DFT results

Crystal	System	Functional	Remark	Result
amorphous In-Ga-Zn oxide (In:Ga:Zn = 2:1:2)	O atom (bonded to 1 In and 3 Zn; 3.28 Å from the defect) at interstitial H (charge -1; as a hydroxyl; nearest metals Zn at 2.4 Å, Ga at 2.5 Å, Ga at 2.6 Å, In at 2.8 Å and Ga at 2.8 Å)	LAK on r2SCAN geometries	such values missed their lab check; a learned potential made the glass; the structure isn't a minimum in HSE06; it may ionize in a larger cell; metals trap two of the electrons, and in HSE06 such forms are almost never as stable as charge +1; includes a lasting rearrangement of the glass	NQCC C_Q for ¹⁷O -2.10 MHz
the gas-phase dissociation GeCl3(OCH2CF3)⁻ → GeCl3⁻ + OCH2CF3	-	ωB97M-V//ωB97X-D3(BJ)	not checked against measurements	energy of dissociation at 0 K 1.72 eV
reaction AlCpCl2* → AlCpCl* + Cl* on Al/Co-terminated CoAl(110)	-	harmonic transition-state theory on rev-vdW-DF2	this method missed its lab check on barriers	log10 of the forward rate constant in s⁻¹ at 200 °C 11.8; log10 of the forward rate constant in s⁻¹ at 300 °C 11.9; log10 of the forward rate constant in s⁻¹ at 400 °C 12.0; log10 of the site-normalized backward rate constant in s⁻¹ at unit coverages, 300 °C 10.4; log₁₀ of the surface reaction probability per collision from the gas phase at 300 °C 0.0
HCOO adsorbate on Ru(10-11)	-	optB88-vdW//rev-vdW-DF2	the same calculation in rev-vdW-DF2 missed its lab check	E_form (ref. H2O(g), CH4(g), H2(g)) 0.37 eV